clean (0001) surface of ruthenium, reaction Ta(NtBu)(NMe2)3 → Ta(NtBu)(NMe2)2* + NMe2* (Ta(NtBu)(NMe2)3 = (tert-butylimido)tris(dimethylamido)tantalum), 1.01 nm² supercell / r2SCAN+rVV10 (remark: crowded by its periodic images) / d_TS(Ta–N) of the bond cleaved in the reaction 3.17 angstrom / lower limit on the imaginary-mode wavenumber at the TS 54 cm^-1
H/Si(111) at a coverage of one H on every top-layer Si atom, etch step (*Si)GeH2F + HCl(g) → *SiH + GeH2ClF(g) (HCl breaking the last Ge-Si back bond), 1.15 nm² surface cell / rev-vdW-DF2//r2SCAN+rVV10 (remark: r2SCAN+rVV10 missed its lab check on barriers) / reaction barrier measured from the adsorbed initial state 1.43 eV / ΔE_TS vs. isolated reactants 1.12 eV / reverse barrier from the adsorbed products 1.53 eV